At the BEEF-vdW level, CaPtBi<sub>2</sub> intermetallic (P-6m2, No. 187) (remark: doubtful: the cell and its end members may not have kept one structure) shows an energy of mixing from CaBi and PtBi in the P63/mmc structure of 185.2 meV/atom.